Calculated properties

* reconstructed hydroxylated tetragonal SrTiO3(001), SrO-terminated, with OH bridging two Sr and lattice OH, after adsorbing 3.3 HCl per nm², 1.21 nm² cell: r2SCAN+rVV10 (remark: a rebuilt layer, which a real surface needn't reach; from a provisional projection) average ICOHP of the H-O bonds for added H coordinated to 1 O -9.02 eV, ICOBI bond index of the H–O bonds, averaged over added H with O coordination number 1 0.75
* initially clean m-ZrO2(001) with 8.4 HF/nm² adsorbed (rearranged structure), 1.07 nm² cell: r2SCAN+rVV10 (remark: a rebuilt layer, which a real surface needn't reach; from a provisional projection) average ICOHP of the H-O bonds for added H coordinated to 1 O -9.21 eV, ICOBI bond index of the H–O bonds, averaged over added H with O coordination number 1 0.75